formula & symmetry & system & theory & remark & result \\
\hline
anti-NiAs-type NbN & - & - & HSE06 & - & density of states within about 0.2 eV of the Fermi level 0.137 states/eV per atom \\
Cs5AuO2Se & P4/mmm & on the lattice of Cs5AuO2Te & HSE06 & - & mean distance to the nearest neighbour 2.775 Å; mean distance from the Se site to its 12 nearest neighbours 4.034 Å \\
Sn2TiS2Se4 & P-3m1 & - & LDA & doubtful: the gap is so narrow that the bands may be crossed or inverted & calculated smallest direct gap 0.128 eV \\
MnCoP & P6̄2m & - & PBEsol & - & density of states within about 0.2 eV of the Fermi level 0.643 states/eV per atom; spin polarisation near the Fermi level -16.31 %; shear modulus (Hill average) 117.4 GPa; Young's modulus (Hill average) 298.9 GPa; elastic constant C11 374.1 GPa; elastic constant C12 151.2 GPa \\